{"formula": "TiHf2TaO8", "sg": "P2", "xc": "RPBE", "net magnetization [μ_B/atom]": 0.1}
{"formula": "ordered Zr0.25Hf0.75O2", "sg": "P-4m2", "xc": "rSCAN", "effective mass of electrons [m_0]": 0.77}
{"formula": "SnWTe4", "sg": "P-6m2", "xc": "LDA", "mean atomic volume [A^3/atom]": 27}
{"formula": "AuSbSSe", "sg": "R3m", "xc": "PBE+D3", "mean atomic volume [A^3/atom]": 28}
{"formula": "NaZnP", "sg": "P6_3mc", "case": "on the lattice of NaSnP", "xc": "HSEsol", "calculated band gap [eV]": 0.0}
{"formula": "Sn3S2Te", "sg": "I4/mmm", "xc": "r²SCAN+rVV10", "heat of formation [eV atom⁻¹]": -0.4}
{"formula": "SrFeO2", "sg": "P4/mmm", "xc": "PBEsol", "remark": "without LO-TO splitting", "maximum zone-center phonon frequency (no LO-TO splitting) [cm⁻¹]": 500}
{"formula": "Cs2NaScF6", "sg": "Fm-3m", "case": "on the lattice of Cs2NaMnF6", "xc": "WC", "calculated band gap [eV]": 7.0}